We ran r²SCAN on N on S's site next to Nb on Mo's site in 2H-MoS2 in P63/mmc (2H polytype, at the measured lattice, charge -1, Cs symmetry, local vibrational mode: the 4th highest of 4, mostly of atoms other than the defect's N, in a phonon gap) (remark: its lab check passed, but had no case like this) and found that its harmonic vibrational frequency is 252 1/cm.